First-principles data

MoReS4 (R3m), at 3 GPa
functional: vdW-DF-cx
density of states within about 0.2 eV of the Fermi level: 0.597 states/eV per atom

PdCo2 (P-3m1, trigonal)
functional: r2SCAN
density of states within about 0.2 eV of the Fermi level: 0.828 states/eV per atom
mean Fermi velocity: 3.804 10⁵ m/s
spin polarisation near the Fermi level: -65.42 %
largest spin moment on one atom: 1.986 μB

delta-SnAu (P6_3/mmc, hexagonal), +4.5% [0001]/[11-20] shear strain
functional: r2SCAN
density of states within about 0.2 eV of the Fermi level: 0.318 states/eV per atom
mean Fermi velocity: 11.59 10⁵ m/s
energy relative to the unstrained cell: 3.513 meV/atom
shear stress: 1.153 GPa

AgPb3 (Pm-3m)
functional: PBE+D3
remark: doubtful: the k-mesh, or the interpolation on it, may be too coarse
density of states within about 0.2 eV of the Fermi level: 0.492 states/eV per atom
mean Fermi velocity: 7.263 10⁵ m/s

Cu (Fm-3m)
functional: rSCAN
density of states within about 0.2 eV of the Fermi level: 0.283 states/eV per atom
mean Fermi velocity: 11.55 10⁵ m/s

neodymium chromite (NdCrO3) (Pm-3m, cubic)
functional: r2SCAN+rVV10
remark: not the ground state
density of states within about 0.2 eV of the Fermi level: 1.479 states/eV per atom
spin polarisation near the Fermi level: 100 %
largest spin moment on one atom: 2.924 μB
lab value: NdCrO3 (orthorhombic perovskite, Pnma): ordered moment = 2.6 μB (for Cr, neutron diffraction)

PtSnSSe3 (P3m1, trigonal)
functional: LDA
density of states within about 0.2 eV of the Fermi level: 0.158 states/eV per atom

MoReSSe3 (P3m1, trigonal)
functional: r2SCAN+rVV10
density of states within about 0.2 eV of the Fermi level: 0.449 states/eV per atom

rock-salt tantalum monocarbide (Fm-3m, cubic), under uniaxial strain of +3% in the [001] direction
functional: PBEsol
density of states within about 0.2 eV of the Fermi level: 0.322 states/eV per atom
mean Fermi velocity: 9.388 10⁵ m/s
uniaxial stress, positive in tension: 19.97 GPa

cubic TaSrO3
functional: PBEsol
remark: doubtful
density of states within about 0.2 eV of the Fermi level: 0.224 states/eV per atom

Co2Fe2N (P4/mmm, tetragonal), at 5 GPa
functional: vdW-DF-C09
density of states within about 0.2 eV of the Fermi level: 0.942 states/eV per atom
spin polarisation near the Fermi level: -31.53 %
largest spin moment on one atom: 2.256 μB

HfTaS2Te2, sheet
functional: LDA
density of states within about 0.2 eV of the Fermi level: 0.526 states/eV per atom